Calculated properties

At the HSE06 ΔSCF on r²SCAN+rVV10 geometries level, a surface Zn atom (bonded to 3 O, and to O of the adsorbate; 1.7 Å below the adsorbate-free surface's top heavy atom) beside intact adsorbed RuO4 on bare amorphous InGaZnO4 (coverage 0.86 per nm²) (remark: its lab check passed, but had no case like this; one small patch, and a learned potential made the glass) shows a Zn 2p3/2 CLS relative to the substrate component of 0.63 eV.